Calculated properties

## NiSiO3 in R-3
r²SCAN+U results
B_0: 241 GPa